[r²SCAN] RaPdH2 (P3121): ΔE vs. competing phases = -12 meV/atom
[r²SCAN] TaMo₄ (I4/mmm): average volume per atom = 16 Å3/atom
[r2SCAN+rVV10] 1T-Sc₂CCl₂: DOS effective mass of electrons mde = 2.00 m₀, smallest principal value of the conduction-band effective mass tensor = 0.44 m₀, electron effective mass in the heaviest direction = 3.14 m₀, splitting between the lowest and next conduction bands at the conduction band minimum = 3.11 eV, density of states effective mass of holes mdh = 4.07 m₀, hole effective mass in the lightest direction = 1.29 m₀
[r²SCAN] CdVO₂(PO₄) (P1): ρ_calc = 4.54 g/cm3, ΔE vs. competing phases = 110 meV/atom, cohesive energy of the solid = 5.06 eV/atom
[r²SCAN] La3Bi (Pm-3m): magnetization M = 0.0 μB per atom
[GGA-PBEsol] KNaNb2O6 (R3): highest longitudinal piezoelectric stress constant = 8.80 C/m2, piezoelectric d coefficient for hydrostatic loading = 19.4 pC/N, maximum thickness-extensional electromechanical coupling k_t² = 55.7 %, lowest principal piezoelectric d coefficient (E ∥ polar axis) = 3.2 pC/N, maximum thickness-shear mode (TSM) coupling k² = 91.5 %
[r2SCAN+rVV10] KAuTe (P6₃/mmc): ρ_calc = 6.64 g/cm3, cohesive energy of the solid = 3.14 eV/atom, total DOS at the Fermi energy = 0.019 per eV per atom
[r2SCAN, of the electrons alone, at long wavelengths] hexagonal CaAl₂O₄: refractive index = 1.666, Δn = 0.015; vs experiment: CaAl2O4 (P21/c): refractive index 1.643 (at 589 nm), size of the birefringence 0.02 (single crystal, at 589 nm)